compound; system; theory; remark; binding energy E_b of the carbon 1s level with respect to the vacuum level of the surface without adsorbates (calibrated to one measured line) [eV]
α-cristobalite SiO2(101) with 4.9 single silanols per nm²; "C atom (bonded to 3 H and Al; one of 5 alike) of intact adsorbed Al2Me6, coverage 0.61 per nm²"; r²SCAN ΔSCF on r²SCAN+rVV10 geometries; "its lab check passed, but had no case like this; partly dissociated, with a bond stretched by over 18%"; 288.71